Calculated properties

| Compound | Case | Method | Remark | Result |
|---|---|---|---|---|
| regular Al-O bond near the interface of Al2O3 on As-terminated GaAs(001) | 2.7 Å into the amorphous Al2O3 from interface 1, the upper As-terminated (001) face of GaAs against Al2O3, total charge 0, reaction: Al-O + H2 → Al-H + H-O | DFT-HSE06 | one path at one site in one model; the bonds that change differ from those named; not checked against measurements | energy of the initial state with respect to the neutral site plus free H2 0.36 eV; apparent activation energy relative to the separated neutral site and gas-phase H2 1.29 eV; EFS relative to neutral site + H2(g) 0.54 eV |
| an O vacancy near the interface of SiO2 on Si(110) | 5.0 Å into the amorphous SiO2 from interface 1, total charge 0, reaction: Si-Si + H2 → Si-H + H-Si | RPBE | one path at one site in one model; not checked against measurements | energy of the initial state with respect to the neutral site plus free H2 0.38 eV; apparent activation energy relative to the separated neutral site and gas-phase H2 2.37 eV; EFS relative to neutral site + H2(g) 0.04 eV |
| O vacancy in the near-interface region of SiO2 on polar-face GaN | 1.1 Å into the amorphous SiO2 from interface 2, the N face, (000-1), of GaN against SiO2, total charge 0, reaction: Si-Si + H2 → Si-H + H-Si | r2SCAN+rVV10 | one path at one site in one model; not checked against measurements | energy of the initial state with respect to the neutral site plus free H2 -0.11 eV; apparent activation energy relative to the separated neutral site and gas-phase H2 2.34 eV; EFS relative to neutral site + H2(g) 0.56 eV |
| near-interface oxygen vacancy in the Al2O3/As-terminated In0.5Ga0.5As(001) stack | 1.8 Å into the amorphous Al2O3 from interface 1, the upper As-terminated (001) face of In0.5Ga0.5As against Al2O3, total charge 0, reaction: the O vacancy + H2 → 2 H on its cations | HISS | one path at one site in one model; an end point may not be fully relaxed; the path dips below its start; not checked against measurements | energy of the initial state with respect to the neutral site plus free H2 0.57 eV |
| near-interface oxygen vacancy in the HfO2/Ga-terminated GaAs(001) stack | 0.1 Å into the GaAs from interface 1, the upper cation-terminated (001) face of GaAs against HfO2, total charge 0, reaction: the O vacancy + H2 → 2 H on its cations | RPBE | one path at one site in one model; not checked against measurements | energy of the initial state with respect to the neutral site plus free H2 0.71 eV; apparent activation energy relative to the separated neutral site and gas-phase H2 2.21 eV |
| regular Sn-O bond near the interface of amorphous SiO2 on rutile SnO2(101) | 0.8 Å into the rutile SnO2 from interface 1, total charge 0, reaction: Sn-O + H2 → Sn-H + H-O | DFT-HSE06 | one path at one site in one model; the bonds that change differ from those named; not checked against measurements | energy of the initial state with respect to the neutral site plus free H2 2.02 eV; apparent activation energy relative to the separated neutral site and gas-phase H2 2.68 eV; EFS relative to neutral site + H2(g) 1.04 eV |
| regular Zr–O bond near the m-ZrO2(001)/a-SiO2 interface | 0.3 Å into the monoclinic ZrO2 from interface 1, total charge 0, reaction: Zr-O + H2 → Zr-H + H-O | DFT-HSE06 | one path at one site in one model; not checked against measurements | energy of the initial state with respect to the neutral site plus free H2 0.08 eV; apparent activation energy relative to the separated neutral site and gas-phase H2 1.70 eV; EFS relative to neutral site + H2(g) 1.11 eV |
| O vacancy in the vicinity of the a-SiO2/a-Y2O3 interface | 1.3 Å into the amorphous Y2O3 from interface 1, total charge 0, reaction: among the atoms of the O vacancy + H2, a step that breaks Y-O, Y-H, Y-O and Y-H and forms Y-H, Y-O, Y-H and Y-H | RPBE | one path at one site in one model; an end point may not be fully relaxed; not checked against measurements | energy of the initial state with respect to the neutral site plus free H2 -1.15 eV |
| regular Al-O bond near the interface of amorphous Al2O3 on β-Ga2O3(-201) | 1.1 Å into the amorphous Al2O3 from interface 2, total charge 0, reaction: Al-O + H2 → Al-H + H-O | HISS | one path at one site in one model; not checked against measurements | energy of the initial state with respect to the neutral site plus free H2 0.40 eV; apparent activation energy relative to the separated neutral site and gas-phase H2 1.60 eV; EFS relative to neutral site + H2(g) 1.50 eV |
| normal Hf-O bond in the near-interface region of HfSiO4 on Si(001) | 1.4 Å into the amorphous HfSiO4 from interface 1, the upper (001) face of Si against HfSiO4, total charge 0, reaction: Hf-O + H2 → Hf-H + H-O | DFT-HSE06 | one path at one site in one model; not checked against measurements | energy of the initial state with respect to the neutral site plus free H2 0.27 eV; apparent activation energy relative to the separated neutral site and gas-phase H2 2.74 eV; EFS relative to neutral site + H2(g) 2.52 eV |
| O vacancy near the interface of orthorhombic HfO2(100) on amorphous SiO2 | 1.8 Å into the orthorhombic HfO2 from interface 1, total charge 0, reaction: the O vacancy + H2 → 2 H on its cations | RPBE | one path at one site in one model; an end point may not be fully relaxed; not checked against measurements | energy of the initial state with respect to the neutral site plus free H2 0.32 eV |
| a regular Al-O bond near the interface of amorphous Al2O3 on SnO(001) | 1.5 Å into the amorphous Al2O3 from interface 1, total charge 0, reaction: Al-O + H2 → Al-H + H-O | HISS | one path at one site in one model; not checked against measurements | energy of the initial state with respect to the neutral site plus free H2 0.39 eV; apparent activation energy relative to the separated neutral site and gas-phase H2 0.86 eV; EFS relative to neutral site + H2(g) 0.17 eV |